Computed values

GW (G₀W₀@r2SCAN) gives monoclinic CsTlTi$_2$O$_5$ (Cm, monoclinic) (start: r²SCAN) a calculated band gap of 4.73 eV.